DFT results

With r2SCAN, we obtain for a neutral oxygen vacancy (VO) in X1-Gd2SiO5 a net magnetic moment of the vacancy supercell relative to the pristine supercell of 0.00 μ_B.

Calculations on a neutral Se vacancy in AgGaSnSe4 (space group I-4) with r2SCAN+rVV10 yield a net magnetic moment of the vacancy supercell relative to the pristine supercell of 0.00 μ_B.

With r2SCAN+U, we obtain for a neutral V vacancy in V7(PO4)6 (space group P-1) a net magnetic moment of the vacancy supercell relative to the pristine supercell of 3.41 μ_B.

With r2SCAN, we obtain for a neutral oxygen vacancy (VO) in orthorhombic Na2SiO3 (space group #36) a net magnetic moment of the vacancy supercell relative to the pristine supercell of 0.00 μ_B.

With r2SCAN, we obtain for a neutral oxygen vacancy (VO) in orthorhombic Ca2AlTiO5 (space group #46) a net magnetic moment of the vacancy supercell relative to the pristine supercell of 0.06 μ_B.

With r2SCAN, we obtain for a neutral oxygen vacancy (VO) in tetragonal Y2Ge2O7 (space group #96) a net magnetic moment of the vacancy supercell relative to the pristine supercell of 0.00 μ_B.

With r2SCAN, we obtain for a neutral scandium vacancy (VSc) in trigonal Sc3AgGa2 (space group #164) a net magnetic moment of the vacancy supercell relative to the pristine supercell of 0.00 μ_B.

With r2SCAN+rVV10, we obtain for a neutral tellurium vacancy (VTe) in trigonal Ca2Bi2Te5 (space group #164) a net magnetic moment of the vacancy supercell relative to the pristine supercell of 0.00 μ_B.

With r2SCAN+rVV10, we obtain for a neutral Sn vacancy in Rb2Sn2Te3 (space group P21/c) a net magnetic moment of the vacancy supercell relative to the pristine supercell of 0.00 μ_B.

With r2SCAN, we obtain for a neutral silicon vacancy (VSi) in hexagonal Hf2SiC (space group #194) a net magnetic moment of the vacancy supercell relative to the pristine supercell of 0.00 μ_B.

With r2SCAN, we obtain for a neutral nitrogen vacancy (VN) in orthorhombic RbNbN2 (space group #61) a net magnetic moment of the vacancy supercell relative to the pristine supercell of 0.83 μ_B.

With r2SCAN, we obtain for a neutral selenium vacancy (VSe) in monoclinic TlAgCd2Se4 (space group #8) a net magnetic moment of the vacancy supercell relative to the pristine supercell of 0.00 μ_B.